formula; space group; method; density [g/cm³]; mean distance to the nearest neighbour [Å]; lattice constant a [Å]; lattice constant c [Å]; mean distance from the Zn site to its 11 nearest neighbours [Å]
Hf2ZnNi3Al2; P3m1, trigonal; r2SCAN; 9.255; 2.497; 4.125; 7.943; 2.678